Simulation summary

Formula	Case	Functional	C 2p AO contribution to the excess-electron MO (optimized anion) [%]	O 2p AO contribution to the excess-electron MO (optimized anion) [%]	F 2p AO contribution to the excess-electron MO (optimized anion) [%]	RMS radius of the excess-electron orbital in the relaxed anion [Å]
gaseous SiCl3(hfac)	name: trichloro(hexafluoroacetylacetonato)silane	ωB97M-V//ωB97X-D3(BJ)	66	23	5	1.9